We ran r²SCAN ΔSCF on a defect pair of a lanthanum atom occupying a hafnium lattice site and an yttrium atom occupying a hafnium lattice site in HZO (space group Pc) (polar orthorhombic phase, Hf and Zr in alternate (001) planes, charge 0, atom: O with 1 O at 1.49 Å, 1 Zr at 2.15 Å, 1 Y at 2.25 Å and 1 La at 2.49 Å, 2.3 Å from the defect) (remark: such values missed their lab check; less sure, as charge may have moved towards the hole) and found that its O 1s XPS chemical shift vs. the equivalent site in the defect-free crystal is 2.96 eV, its O 1s BE shift referenced to the mean over O sites in the pristine host is 2.73 eV and its final-state contribution to the O 1s core-level shift relative to the same site in the perfect crystal is -0.07 eV.